r2SCAN gives the (110) facet of Li-Mo-Os-Al compound LiMoOsAl (No. 216) (8.5 Å film) a work function φ of 4.02 eV.

HSE03 predicts that the (110) facet of Sc-Pd-Ag compound Sc<sub>4</sub>PdAg<sub>3</sub> (No. 123) (7.1 Å film) has a work function φ of 3.49 eV.